{"compound": "trigonal HfTi2Te6", "space_group": "P-31m", "system": "-3% biaxial strain in the (0001) plane, other dimensions held", "method": "HSE06+D3(BJ)", "remark": "doubtful", "strain energy [meV per atom]": 17.65}
{"compound": "tetragonal Ti2NbSi2", "space_group": "P4/mbm", "system": "+3% uniaxial strain along [110]", "method": "r²SCAN+SOC", "average DOS within approximately ±0.2 eV of the Fermi level [states/eV per atom]": 0.449, "strain energy [meV per atom]": 11.40, "uniaxial stress (tension positive) [GPa]": 7.694}
{"compound": "Mn3Mo", "space_group": "Immm", "system": "-2.4% biaxial strain in the (001) plane, other dimensions held", "method": "PBEsol", "computed VBM–CBM gap [eV]": 0.0}
{"compound": "tetragonal Cd3Pt4Al", "space_group": "I4/mmm", "method": "r²SCAN+SOC", "remark": "doubtful: it includes the strain energy of another functional's geometry", "formation energy from the elements [eV per atom]": -0.5}
{"compound": "rhombohedral RaSrBr4", "space_group": "R-3m", "system": "+3% biaxial strain in the (0001) plane", "method": "r2SCAN", "lowest optical phonon frequency at Γ (imaginary shown as negative) [cm-1]": 39.59, "orientationally averaged electronic relative permittivity εr,∞": 3.014, "isotropically averaged refractive index n(λ → ∞)": 1.736, "Δn (ne − no)": -0.004}
{"compound": "tetragonal Nb2MoRu", "space_group": "P4/mmm", "method": "LAK", "remark": "doubtful: it includes the strain energy of another functional's geometry", "formation energy from the elements [eV per atom]": -0.3}
{"compound": "CdZn2Te3", "space_group": "Cmc21", "method": "PET-MAD-S 1.6 (machine-learned potential)", "lowest optical phonon frequency at Γ (imaginary shown as negative) [cm-1]": 29.60, "κl,avg (300 K) [W/mK]": 6.040, "average lattice thermal conductivity of the isotopically pure crystal at room temperature [W/mK]": 6.178}
{"compound": "orthorhombic LiCd2InTe2Se2", "space_group": "Fmm2", "method": "HSE06", "ρ [g/cm^3]": 5.121, "mean NN distance [Å]": 2.660, "unit cell dimension a [Å]": 8.866, "unit-cell edge length b [Å]": 8.962, "lattice parameter c [Å]": 12.40, "mean separation ⟨d⟩ between tellurium and its 4 closest neighbors [Å]": 2.792}